| Formula | Space group | Case | Functional | Calculated least direct gap [eV] |
|---|---|---|---|---|
| Ba2HgBr6 | Fm-3m | - | DFT-HSE06 | 2.71 |
| CsF₇Sb₂ | P2 | NM calculation | DFT-r2SCAN | 4.92 |